Calculated properties

hybrid DFT (HSE06) predicts that monoclinic ordered Ba0.2Sr0.8O (#12) has a volume per atom of 17.9 Å³ per atom.
r2SCAN+D3(BJ)-ATM predicts that the (11-20) surface of VTlF2 (R-3m) (4.9 Å film) has a mean density of states in a window of roughly ±0.2 eV centred on EF of 0.340 states/eV per atom, a spin polarisation in the vicinity of the Fermi level of 53.56 % and a maximum local spin moment of 2.392 μ_B.
DFT (r2SCAN) predicts that I substituting for Br (site 1 of 8) in RbBr4 (P1) (1 in 24) has a calculated maximum bandgap in the neighbourhood of the Fermi energy of 2.109 eV and a calculated HOMO-LUMO energy gap ΔEHL of 2.109 eV.
rev-vdW-DF2 predicts that Sb2Te5 (C2/m) (remark: doubtful) has a volume per atom of 35.3 Å³ per atom.
hybrid DFT (HSE06) predicts that monoclinic VTi3C2N2 (#12) (remark: doubtful: it includes the strain energy of another functional's geometry) has a formation energy of -1.27 eV/atom.
hybrid DFT (HSE06) predicts that In_Al (next to 2 P and 2 Sb) in monoclinic Al2Ga4P3Sb3 (#8) (site fraction 1/6) (remark: doubtful: it includes the strain energy of another functional's geometry) has an energy of substitution of 0.37 eV.
SG4 predicts that monoclinic Zn4Ca3 (#12) has a mean density of states in a window of roughly ±0.4 eV centred on EF of 0.684 states/eV per atom.
DFT-PBEsol gives a (001) film of NbIr (about 10 Å thick, with V for the outermost Nb) an average nearest-neighbor distance ⟨dNN⟩ of 2.594 Å, a geometric thickness (center to center of the outermost atoms) of 7.314 Å and a distance from a substituted site to the nearest host atom in the film of 2.505 Å.
DFT-PBEsol gives a (100)-oriented tetragonal HgAg2SiSe4 surface (#121) (5.8 Å thick film) a surface energy per unit area of 0.39 J m-2.
hybrid DFT (HSE06) predicts that a (100)-oriented tetragonal Fe2GdB2 surface (#139) (3.6 Å thick film) has a vacuum work function of 2.82 eV.
MS0 gives Na_Mg in monoclinic BiAuMgTe3 (#11) (site fraction 1/4) (remark: doubtful: it includes the strain energy of another functional's geometry) an energy of substitution of -0.40 eV.
mBEEF predicts that Sn_Si in orthorhombic Au2ScMgSi2 (#38) (site fraction 1/8) has a mean density of states in a window of roughly ±0.4 eV centred on EF of 0.303 states/eV per atom.
DFT (r2SCAN) gives orthorhombic InTi3O (#63) a lattice parameter a of 3.061 Å, a b-axis lattice constant of 11.08 Å and a lattice parameter c of 8.772 Å.
DFT (r2SCAN) predicts that Te_Cu in T′-lanthanum cuprate (site fraction 1/5) (remark: doubtful: the average over energy may be far from the value at the Fermi level itself, and can even change the other way) has a mean density of states in a window of roughly ±0.4 eV centred on EF of 0.150 states/eV per atom.
DFT-PBEsol predicts that Pb_Ga (site 2 of 2) in tetragonal MnGa2O4 (manganese gallate) (#82) (site fraction 1/10) has a total spin moment per cell of 24 μ_B and a maximum local spin moment of 4.037 μ_B.
DFT-PBEsol gives B_Si (site 4 of 4) in triclinic PtSi4P4 (#1) (site fraction 1/16) a calculated maximum bandgap in the neighbourhood of the Fermi energy of 0.262 eV and a calculated HOMO-LUMO energy gap ΔEHL of 0.000 eV.